Compound; Space group; System; Method; Remark; Result
As2Rh2Sr(110) surface; P2_1/c; film 7.8 angstroms in thickness; rev-vdW-DF2; -; work function Φ 4.16 eV
Mo2SeTe3; P2/m; sheet, 4 layers; rVV10; -; theoretical band gap 0.62 eV
BaZnGa; Pnma; (010) surface, 7.3 Å film; HSE06; -; density of electronic states g(E) within roughly 0.2 eV on either side of the Fermi level 0.623 states/eV per atom
Cl2Cs2F4Ti(010) surface; C2/m; film 10.3 angstroms in thickness; r2SCAN; doubtful: it includes the strain energy of another functional's geometry; γ_surf 0.14 J/m2
Zr4FeGa; P4/mcc; neutral C interstitial, 24-atom cell, from the pure elements; rMS-RPBEl; doubtful: it includes the strain energy of another functional's geometry; formation energy -0.07 eV
Pt4S2Se5Te; P3m1; neutral V_{Se} (site 2 of 5), 36 atoms per supercell; r2SCAN+D3(BJ); -; "mean outward NN displacement Δr around the defect -0.015 Å; maximum atomic displacement in the host lattice 0.143 Å"
Ir2Se2Te4V; Cm; -; r2SCAN; -; average volume per atom 23.5 Å3/atom
CaGa4O7; C2/c; Rh_{Ga} (site 2 of 2), 1 out of 8; WC; doubtful: it includes the strain energy of another functional's geometry; energy of substitution 5.29 eV